First-principles data

With optPBE-vdW, we obtain for V2PdAg (C2/m) an atomic volume of 14.9 Å³ per atom.
With DFT (PBEsol), we obtain for rhombohedral In3Al2N2P3 (R3m) an atomic volume of 19.1 Å³ per atom.